Calculated properties

Crystal & Space group & Case & Theory & Remark & Result \\
\hline
AgGaTe$_{2}$ (silver gallium ditelluride) & #160 & antimony-for-tellurium substitution (SbTe) (next to 1 Ag and 3 Ga), site fraction 1/14 & LDA & - & substitution energy E$_{sub}$ 0.02 eV \\
ZrTi$_{2}$VSi$_{8}$ & #38 & neutral missing silicon atom (Va$_{Si}$) (next to 8 Si, 2 Ti, 1 V and 1 Zr), 36 atoms per supercell & r2SCAN & - & mean outward relaxation of the nearest neighbours around the defect -0.049 Å; greatest distance moved by any host atom 0.280 Å \\
LiBaBi & #129 & neutral missing lithium atom (VLi), 24 atoms per supercell & HSE06 & - & computed widest DOS gap near the Fermi level E$_{F}$ 0.669 eV; computed E$_{LUMO}$ − E$_{HOMO}$ 0.000 eV \\
HfZr$_{5}$AlSb$_{2}$ & #38 & - & PBEsol & - & mean density of states in a window of roughly ±0.4 eV centred on E$_{F}$ 0.490 states/eV per atom \\
RhCu$_{8}$ & #139 & - & r2SCAN+D3(BJ)-ATM & - & volume 11.6 Å³/atom \\
VTaC$_{2}$ & #143 & molybdenum-for-tantalum substitution (Mo$_{Ta}$) (site 3 of 3), site fraction 1/9 & optB88-vdW & doubtful: it includes the strain energy of another functional's geometry & substitution energy E$_{sub}$ 0.53 eV \\
SrLa$_{2}$Ni$_{9}$ & #166 & neutral missing nickel atom (VNi) (site 2 of 3), 36 atoms per supercell & HISS & - & spin polarization near E$_{F}$ -4.31 %; highest spin moment of any atom 0.993 μ_B \\
Hf4S5SeTe2 & Pm & - & HSE06+D3 & - & computed smallest valence-to-conduction band gap at the same k-point 0.687 eV \\
YNi$_{2}$In (10$\bar{1}$0) surface & #194 & d$_{slab}$ = 3.8 Å & HSE12s & - & mean density of states in a window of roughly ±0.2 eV centred on E$_{F}$ 0.544 states/eV per atom \\
Sc2RuZn4 & P4/nmm & Cu substituting for Zn, 1 in 16 & r2SCAN & - & mean density of states in a window of roughly ±0.4 eV centred on E$_{F}$ 0.374 states/eV per atom \\
RbTlS & C2/m & neutral Tl-on-S antisite, 36-atom cell & DD-r2SCANH & - & computed E$_{LUMO}$ − E$_{HOMO}$ 1.575 eV; total magnetization of the cell 1 μ_B; highest spin moment of any atom 0.117 μ_B \\
InAt3 & C2/m & sheet, 1 layer & r2SCAN+D3(BJ) & - & cleaving energy 0.20 J m⁻² \\